| Compound | Space group | System | Functional | E_vac − EF [eV] | expt. |
|---|---|---|---|---|---|
| orthorhombic Fe3B4(101) surface | Immm | - | r2SCAN meta-GGA | 5.02 | - |
| tetragonal Co2Nb(103) surface | I4/mmm | - | r²SCAN+D3 | 4.40 | - |
| monoclinic PdCo4(010) surface | C2/c | - | r²SCAN+rVV10 | 4.82 | - |
| 1T-cobalt ditelluride(0001) surface | - | ISPIN = 1 | r²SCAN+D4 | 5.07 | - |
| orthorhombic Al3ZnSc2(102) surface | Fmmm | - | r2SCAN meta-GGA | 3.99 | - |
| rhombohedral IrNi(01-12) surface | R-3m | - | r2SCAN meta-GGA | 5.24 | - |
| bcc iron(411) surface | - | - | r2SCAN meta-GGA | 3.82 | Fe (Im-3m): work function 4.4 eV (photoelectric) |
| orthorhombic Ni3LiO4(021) surface | Cmmm | - | r2SCAN meta-GGA | 4.67 | - |
| orthorhombic In3Mg2Ba3(130) surface | Cmcm | - | r2SCAN meta-GGA | 2.71 | - |
| tetragonal Cr3N2(001) surface | I4/mmm | - | r²SCAN+rVV10 | 4.09 | - |
| trigonal NiLi2N(10-10) surface | P-3m1 | - | r2SCAN meta-GGA | 2.29 | - |
| tetragonal Pd5Ni2Sb(114) surface | I4/mmm | - | r2SCAN meta-GGA | 4.71 | - |
| Nb15Al3Sn2 | R32 | (10-14) surface | r2SCAN meta-GGA | 3.90 | - |
| orthorhombic SnAuCu2(201) surface | Pmmn | - | r2SCAN meta-GGA | 4.51 | - |
| V2Fe4BeSi | P4/mmm | (113) surface, no spin | GGA-PBEsol | 4.53 | - |
| cubic IrMnHf2(110) surface | Fm-3m | ISPIN = 1 | r2SCAN meta-GGA | 4.43 | - |
| Mo4CP2 | Pbam | (101) surface | r2SCAN meta-GGA | 4.45 | - |
| cubic InVRh2(110) surface | Fm-3m | - | r2SCAN meta-GGA | 4.36 | - |
| TiNb4Te2S6 | P63/mmc | (0001) surface | GGA-PBEsol | 3.75 | - |
| cubic TlRuV6(210) surface | Pm-3 | - | r2SCAN meta-GGA | 4.30 | - |
| monoclinic Ru2Sm2Ce(111) surface | C2/c | - | r2SCAN meta-GGA | 2.92 | - |
| RhPdSn | Pnma | (101) surface | r2SCAN meta-GGA | 4.63 | - |
| orthorhombic PtHf3C2(001) surface | Cmcm | - | r2SCAN meta-GGA | 3.87 | - |
| Mn2Te3 | P-31c | (0001) surface | r2SCAN meta-GGA | 4.48 | - |
| cubic CoRe3(221) surface | Pm-3n | ISPIN = 1 | GGA-PBEsol | 4.61 | - |
| TaRuAs | Pnma | (100) surface | r2SCAN meta-GGA | 4.34 | - |
| tetragonal ZnPa2Si2(310) surface | P4/mbm | - | r2SCAN meta-GGA | 3.69 | - |
| tetragonal Ni5SiB2(112) surface | I4/mcm | ISPIN = 1 | r2SCAN meta-GGA | 4.70 | - |
| trigonal Re2Mo2ScC4(01-13) surface | P-3m1 | - | r2SCAN meta-GGA | 3.97 | - |
| tetragonal CrMo3(214) surface | P4/nmm | - | r2SCAN meta-GGA | 4.06 | - |
| triclinic FeSc2(20-1) surface | P-1 | - | r2SCAN meta-GGA | 3.00 | - |
| tetragonal Th2CrN4(101) surface | I4/mmm | ISPIN = 1 | GGA-PBEsol | 3.77 | - |